Q: What does r²SCAN on PBEsol geometries give for randomly distributed substitutional W on Ti sites in TiN [Fm-3m, cubic] (12.0 per 100 lattice sites, or 24% of the Ti sites)?
A: The approximate Ti share of the projected DOS at the Fermi level is 69 %, the approximate N share of the projected DOS at the Fermi level is 11 % and the approximate W share of the projected DOS at the Fermi level is 20 %.

Q: What does r²SCAN on PBEsol geometries give for randomly distributed substitutional Cl on Si sites in ZrSi2 [Cmcm, orthorhombic] (5.9 per 100 lattice sites, or 9% of the Si sites)?
A: The approximate Zr share of the projected DOS at the Fermi level is 66 %, the approximate Si share of the projected DOS at the Fermi level is 29 % and the approximate Cl share of the projected DOS at the Fermi level is 5 %.